First-principles data

Task: estimate the r²SCAN result for S_N in Ga2NAs (R3m) (site fraction 1/7).
Answer: density of states within about 0.4 eV of the Fermi level 0.098 states/eV per atom